{"formula": "Al/Sn co-doped 4H-SiC (N_Al = 10^17.55 cm⁻³, N_Sn = 10^16.2 cm⁻³, T_growth = 2200 °C, anion share = 0.8)", "xc": "VASP (PBEsol with hybrid band edges)", "remark": "in holes, at the solubility limit", "common logarithm of the doping limit per cubic centimetre": 17.88}
{"formula": "MoSe2:As (N_As = 10^15.8 cm⁻³, T_growth = 1100 °C, anion share = 0.7)", "xc": "VASP (PBEsol with hybrid band edges)", "remark": "in holes, at the solubility limit", "common logarithm of the doping limit per cubic centimetre": 17.46}
{"formula": "SnS:Na (N_Na = 10^17.5 cm⁻³, T_growth = 350 °C, anion share = 1)", "xc": "VASP (PBEsol with hybrid band edges)", "remark": "in holes, at the solubility limit", "common logarithm of the doping limit per cubic centimetre": 19.86}
{"formula": "Si:B,Sn grown at 1200 °C with [B] = 10^18.7 cm⁻³ and [Sn] = 10^19.5 cm⁻³", "xc": "VASP (PBEsol)", "remark": "in holes, at the solubility limit", "common logarithm of the doping limit per cubic centimetre": 20.23}
{"formula": "4H-SiC with aluminum doping of 10^20.7 cm⁻³ for a growth temperature of 2200 °C and an anion share of 0.7", "xc": "Our DFT code (r2SCAN)", "remark": "in holes, at the solubility limit", "common logarithm of the doping limit per cubic centimetre": 20.61}
{"formula": "15% BP-alloyed BAs:Be (N_Be = 10^19 cm⁻³, T_growth = 900 °C, anion share = 0.5)", "xc": "VASP (PBEsol)", "remark": "in holes, at the solubility limit", "common logarithm of the doping limit per cubic centimetre": 19.77}
{"formula": "germanium–silicon containing 35% silicon and 10^19.4 gallium atoms/cm³, annealed at 650 °C following growth at 850 °C in a hydrogen ambient of 10^−1.5 bar", "xc": "Our DFT code (r2SCAN)", "remark": "in holes, at the solubility limit", "common logarithm of the doping limit per cubic centimetre": 20.77}
{"formula": "GaAs, doped with 10^18 cm⁻³ Zn, grown at 1000 °C with anion share 0 and 10^−3.5 bar of hydrogen, annealed at 350 °C", "xc": "Our DFT code (r2SCAN)", "remark": "in holes, at the solubility limit", "common logarithm of the doping limit per cubic centimetre": 20.14}